DFT (r2SCAN) predicts that a (001)-oriented surface of UPtGe (uranium platinum germanide) in Imm2 (top layer 2 Pt, then U and, on the other side, top layer 2 Ge, then U) has a mean surface energy γ of 1.66 J m-2 and an average tensile surface stress (τ_11 + τ_22)/2 of 2.5 N/m.